Simulation summary

tetragonal Ba2SrH4(CN2) (P4/mbm, #127) was studied in DFT (r2SCAN), where its ΔE_f equals -0.7 eV per atom.
triclinic IrTa7Nb7ReO40 (P1, #1) was studied in r²SCANh, where its ΔE_f equals -2.7 eV per atom.
Within DFT (r2SCAN), HfTi3Ru4 (Im-3m) is found to have a ΔE_f of -0.8 eV per atom.
rhombohedral Mn2Co2NiRhSn2 (R3m, #160) was studied in DFT (r2SCAN), where its ΔE_f equals -0.3 eV per atom.